First-principles data

IrMo5V6 [Immm, no. 71]
functional: r2SCAN
V 3d contribution to N(EF) in states per eV per V atom: 0.45
Mo 4d contribution to N(EF) in states per eV per Mo atom: 0.41
Ir 5d contribution to N(EF) in states per eV per Ir atom: 0.31

Co3(AsO4)2 [P21/c]
functional: r²SCAN+U
electron DOS effective mass: 0.39 m0
conduction band effective density of states Nc at 300 K: 6.2e+18 cm^-3
ΔE to next CB (same spin): 0.54 eV
hole effective mass mh*: 21 m0
effective hole mass for density of states calculations: 13 m0
effective density of states in the valence band at 300 K: 1.1e+21 cm^-3

RhSc2Zn16 [R3m, no. 160]
functional: r2SCAN
worst-axis ρ0λ: 22.5 ×10⁻¹⁶ Ω m²

C14H10ClNO2 [P-1, no. 2]
functional: r²SCAN+rVV10
electric field gradient Vzz at N: -8.51 ×10²¹ V/m²
EFG asymmetry parameter η at the N site: 0.08
N quadrupolar coupling magnitude: 4.21 MHz
highest nuclear quadrupole resonance frequency of nitrogen: 3.24 MHz
electric field gradient Vzz at Cl: 35.8 ×10²¹ V/m²
EFG asymmetry parameter η at the Cl site: 0.10

CdF6LiZn [P42nm, no. 102]
functional: r2SCAN
average Bader charge of Li: 0.93 e
average Bader charge of Cd: 1.60 e
average Bader charge of Zn: 1.67 e
average Bader charge of F: -0.70 e

AgNi4Ta [F-43m, no. 216]
functional: r2SCAN
volume: 12.3 A^3/atom

Ba2IrKO4 [I4/mmm, no. 139]
functional: r2SCAN
electric field gradient Vzz at K: 6.19 ×10²¹ V/m²
EFG asymmetry parameter η at the K site: 0.02
K quadrupolar coupling magnitude: 9.03 MHz
highest nuclear quadrupole resonance frequency of potassium: 4.51 MHz
electric field gradient Vzz at Ba: -5.94 ×10²¹ V/m²
EFG asymmetry parameter η at the Ba site: 0.65

CaScAu4 [P4/mmm]
functional: r2SCAN
nearest-neighbour Au–Au distance: 2.83 Å
shortest Sc–Au distance: 2.91 Å
shortest Ca–Au distance: 3.01 Å

Bi2S4Sr [Pnma, no. 62]
functional: r²SCAN+rVV10
avg. Bader vol. (Sr): 18.9 Å³
avg. Bader vol. (Bi): 21.9 Å³
avg. Bader vol. (S): 29.3 Å³

NaAgC5O5·2H2O [Pbcm, no. 57]
functional: r²SCAN+rVV10
formation enthalpy: -0.89 eV atom⁻¹

MoNpO6Tl [P-31c, no. 163]
functional: r²SCAN+U
volume: 17.4 A^3/atom

Ac3Cu2CoO9 [P-3m1]
functional: r²SCAN+U
largest sphere-integrated spin magnetic moment: 1.72 μ_B

Mg6Pd2Au [P-3m1]
functional: r2SCAN
formation enthalpy: -0.47 eV atom⁻¹

CsI6SbV [P312, no. 149]
functional: r²SCAN+U+rVV10
largest sphere-integrated spin magnetic moment: 2.68 μ_B

IrSn3Sr3 [C2/m, no. 12]
functional: r2SCAN
bulk modulus: 46 GPa

C15H14BrNO [P1]
functional: r²SCAN+rVV10
volume: 9.7 A^3/atom